Simulation summary

compound	symmetry	case	method	remark	result
NiAgCuAl	Pmmm	+1% biaxial strain in the (001) plane	EAM (force field)	doubtful: it relaxed to a cell whose proportions differ from the given one's by over 8%	E_strain 0.932 meV atom⁻¹; mean in-plane normal stress in the tension-positive convention 1.002 GPa
Bi4STe5	Cm	+2.25% shear, axes [010] and [001]	rev-vdW-DF2	-	E_strain 1.313 meV atom⁻¹; shear stress 0.559 GPa
Cs2InH5	P4/mmm	+2% uniaxial strain along [110], other dimensions held	MACE-MPA-0 (machine-learned potential)	-	E_strain 0.619 meV atom⁻¹; uniaxial stress (tension positive) 0.424 GPa
In4Al2Sb3As3	P-4m2	+2.4% equibiaxial strain in (001), other strain components zero	PET-OMat-S (machine-learned potential)	-	E_strain 10.95 meV atom⁻¹; mean in-plane normal stress in the tension-positive convention 2.250 GPa